Computed values

Q: What does vdW-DF2 give for CaIrIn4 (#51)?
A: The formation energy is -0.26 eV per atom.

Q: What does PET-OMAD-S (machine-learned potential) give for AlGaSbAs (#65)?
A: The formation energy is -0.16 eV per atom.

Q: What does vdW-DF2 give for Hf2Zr3N5 (#139) (remark: doubtful: it includes the strain energy of another functional's geometry)?
A: The formation energy is -1.66 eV per atom.

Q: What does r²SCAN+rVV10 give for Zr2CrWTa4C8 (#2) (remark: doubtful: it includes the strain energy of another functional's geometry)?
A: The formation energy is -0.63 eV per atom.

Task: estimate the rMS-RPBEl result for Ag3AuSn4 (Cmce) (remark: doubtful: it includes the strain energy of another functional's geometry).
Answer: formation energy -0.08 eV per atom

Task: estimate the AM05 result for Nb5S4 (#87) (remark: doubtful: it includes the strain energy of another functional's geometry).
Answer: formation energy -0.99 eV per atom

Task: estimate the DFT-r2SCAN result for BaSr3O8 (#25).
Answer: formation energy -2.06 eV per atom

Task: estimate the DFT-HSE06 result for SrLaCo (#63) (remark: doubtful: it includes the strain energy of another functional's geometry).
Answer: formation energy 0.26 eV per atom

Task: estimate the TM result for NbCrTe5 (P21/m) (remark: doubtful: it includes the strain energy of another functional's geometry).
Answer: formation energy -0.37 eV per atom

Task: estimate the DFT-r2SCAN result for Ca3Y3P3TeS2 (#8).
Answer: formation energy -1.98 eV per atom

Q: What does DFT-r2SCAN give for Zn3CdSi4As8 (C2)?
A: The formation energy is -0.25 eV per atom.

Task: estimate the rVV10 result for Hf2SSe3 (#10).
Answer: formation energy -1.38 eV per atom

Task: estimate the MACE-MPA-0 (machine-learned potential) result for Ti2Cr2Al7Ga5 (#121).
Answer: formation energy -0.24 eV per atom

Q: What does DFT-PBEsol give for HfTi2Al2 (#127)?
A: The formation energy is -0.31 eV per atom.

Q: What does DFT (LDA) give for NaCa3Bi2H (Immm) (remark: doubtful: it includes the strain energy of another functional's geometry)?
A: The formation energy is -0.89 eV per atom.

Task: estimate the DFT-PBEsol result for Sn2Si5C6Ge (#8).
Answer: formation energy 0.23 eV per atom